{"formula": "(100)-oriented La₂Y₂Ge₂O surface", "sg": "No. 139", "case": "6.8-Å-thick slab", "xc": "r2SCAN", "electron work function [eV]": 3.1}